Calculated properties

MnMoN2 (P63/mmc) by DFT (r2SCAN) => computed least direct gap 1.07 eV
HfVGe (I4/mmm, No. 139) by r²SCAN, with faces that a learned potential relaxed and DFT didn't => formation energy of a 5 nm particle, from slabs that a learned potential relaxed and DFT didn't -0.375 eV per atom
CaB2O2(OH)4 (C2/c) by DFT (r2SCAN) => formation energy -2.07 eV/atom
MgFe5V6O24 (P1, No. 1) by r²SCAN+U => formation energy -2.11 eV/atom